Simulation summary

According to SCAN, Ge2HfSi2Ti (space group C2) (+1.6% axial strain in the [001] direction) has a density of states within about 0.2 eV of the Fermi energy of 0.335 states/eV per atom.

According to DFT-PBEsol, CGa2O (space group P3m1) has a density of states within about 0.2 eV of the Fermi energy of 0.132 states/eV per atom.

At the AM05 level, AgIn2 (space group I4/mmm) shows a density of states within about 0.2 eV of the Fermi energy of 0.418 states/eV per atom and a ⟨vF⟩ of 11.72 10⁵ m/s.

At the WC level, α-Sn (space group Fd-3m) shows a density of states within about 0.2 eV of the Fermi energy of 0.059 states/eV per atom.

According to WC, Co2IrRh (space group Cm) (+1% axial strain in the [010] direction) has a density of states within about 0.2 eV of the Fermi energy of 1.436 states/eV per atom, a ⟨vF⟩ of 3.073 10⁵ m/s, a near-EF spin polarization of -6.17 % and a highest spin moment of any atom of 1.206 Bohr magnetons.

At the DFT-PBEsol level, AgCdErY (space group F-43m) shows a density of states within about 0.2 eV of the Fermi energy of 1.776 states/eV per atom, a ⟨vF⟩ of 1.701 10⁵ m/s, a near-EF spin polarization of -64.75 % and a highest spin moment of any atom of 2.442 Bohr magnetons.

According to rev-vdW-DF2, CoNi4Cu5 (space group P-6m2) (-1.5% biaxial strain in the (0001) plane) (remark: doubtful) has a density of states within about 0.2 eV of the Fermi energy of 1.121 states/eV per atom, a strain energy Es of 6.528 meV/atom and a mean in-plane stress (negative in compression) of -6.492 GPa.

At the DFT-PBE level, Hf3P2S3 (space group P-62m) (+3.6% uniaxial strain along [11-20]) shows a density of states within about 0.2 eV of the Fermi energy of 0.141 states/eV per atom.

At the DFT-PBEsol level, CoMn2Sn (space group F-43m) shows a density of states within about 0.2 eV of the Fermi energy of 1.392 states/eV per atom, a ⟨vF⟩ of 2.039 10⁵ m/s, a near-EF spin polarization of -55.11 % and a highest spin moment of any atom of 2.969 Bohr magnetons.

At the DFT-PBE level, Ag2PdSn (space group Pm) (with the lattice vectors of Ag2NiSn) shows a density of states within about 0.2 eV of the Fermi energy of 0.316 states/eV per atom.

According to RPBE, nickel (space group Im-3m) has a density of states within about 0.2 eV of the Fermi energy of 1.495 states/eV per atom, a ⟨vF⟩ of 2.911 10⁵ m/s, a near-EF spin polarization of -67.15 % and a highest spin moment of any atom of 0.560 Bohr magnetons. As measured, Ni (fcc, Fm-3m) has an ordered moment of 0.6 μB (for Ni, 0 K, neutron diffraction).

According to DFT-r2SCAN, HfSi4Ti3 (space group Pmmm) has a density of states within about 0.2 eV of the Fermi energy of 0.489 states/eV per atom.

At the LAK level, YHf2Zr (space group P-6m2) (at 0.5 GPa) shows a density of states within about 0.2 eV of the Fermi energy of 0.796 states/eV per atom and a ⟨vF⟩ of 3.130 10⁵ m/s.

According to DFT-PBEsol, beta′-AgZn (space group Pm-3m) has a density of states within about 0.2 eV of the Fermi energy of 0.241 states/eV per atom and a ⟨vF⟩ of 14.14 10⁵ m/s.

According to DFT-PBEsol, AlCo2Pt (space group Pmmm) (biaxially strained by +1.6% in the (100) plane) has a density of states within about 0.2 eV of the Fermi energy of 1.208 states/eV per atom, a ⟨vF⟩ of 2.280 10⁵ m/s, a near-EF spin polarization of -64.96 %, a highest spin moment of any atom of 1.179 Bohr magnetons, a strain energy Es of 8.227 meV/atom and a mean in-plane stress (negative in compression) of 6.611 GPa.

According to DFT-PBEsol, NbO4Zr (space group P4/mmm) has a density of states within about 0.2 eV of the Fermi energy of 0.715 states/eV per atom.